formula; space group; theory; net magnetic moment μ [μB per atom]
LiZnGaS2; R3m, rhombohedral; r²SCAN; 0.0
Ce2RuCN2; Immm, orthorhombic; r²SCAN; 0.0
BaSnH; Cmcm, orthorhombic; r2SCAN+rVV10; 0.0
KNa2BP2; I4/mmm, tetragonal; r2SCAN+rVV10; 0.0
ZrSeS2; P2_1/m, monoclinic; HSE06+D3; 0.0
CsBrF4; C2/m; HSE; 0.0
CaNiO3; R-3c; r²SCAN; 0.0
PbICl (lead chloroiodide); R-3m, rhombohedral; r2SCAN+rVV10; 0.0
Li2Ag; P6/mmm, hexagonal; r²SCAN; 0.0
Sr3In4Pb; Cmcm, orthorhombic; r2SCAN+rVV10; 0.0
KWOF5; Cm; r2SCAN+rVV10; 0.0
ZrH3; Pm-3n; r²SCAN; 0.0
ReIn3P2; P-6m2, hexagonal; r2SCAN+rVV10; 0.0
ZnB2O4 (zinc metaborate); C2, monoclinic; r2SCAN+D4; 0.0
CsTlI3; Cmcm; r2SCAN+rVV10; 0.0
AgAsSe2; R-3m, rhombohedral; HSE; 0.0
SbOCl (antimony(III) oxychloride); P2_1/m, monoclinic; r2SCAN+D4; 0.0
YZnGaO4; R3m; r²SCAN; 0.0
ScAu2Be2; I4/mmm, tetragonal; r²SCAN; 0.0
Li2ZnIn; F-43m, cubic; r2SCAN+rVV10; 0.0
Ge4Se3I2; P-3m1, trigonal; r2SCAN+D4; 0.0
Li2ZnSb; F-43m; r2SCAN+rVV10; 0.0
NiIrBeB; P3m1, trigonal; r²SCAN; 0.0
fcc cobalt monohydride; -; r²SCAN; 0.0
VCuBe4; P-3m1, trigonal; DFT-LDA; 0.0
TlSe-type InGaSe2; I4/mcm; rev-vdW-DF2; 0.0
KB4N4; P-6m2; r²SCAN; 0.0
RbPt3Bi2; I4/mmm, tetragonal; r2SCAN+rVV10; 0.0
CuSiAsS; R3m, rhombohedral; r²SCAN; 0.0
YIrC; P42/mmc; r2SCAN+rVV10; 0.0
RbTi3Bi3Te; R-3m, rhombohedral; r²SCAN; 0.0
Cs2RbLuF6; Fm-3m, cubic; r2SCAN+rVV10; 0.0